Simulation summary

1. amorphous InGaZnO4 with a low mass density of 5.53 g cm⁻³, O atom (neighbours Ga at 1.83 Å (which has 4 O), In at 2.10 Å (3 O), In at 2.23 Å (6 O); 4.22 Å from the defect) at an O vacancy holding one H (charge 0; as H on metal; the missing O was bonded to 2 In and 1 Zn; nearest metals Zn at 1.9 Å, In at 2.2 Å, In at 2.2 Å, In at 3.2 Å and Zn at 3.2 Å): HSE06 on r²SCAN geometries (remark: not checked against measurements; a learned potential made the glass; it may ionize in a larger cell; this form is never the stable one in HSE06) isotropic ¹⁷O hyperfine constant a_iso -82.0 MHz, oxygen-17 principal hyperfine parameter A of smallest magnitude -70.0 MHz, ¹⁷O hyperfine tensor eigenvalue of second-largest magnitude -70.0 MHz, ¹⁷O hyperfine principal value (largest in magnitude) -106 MHz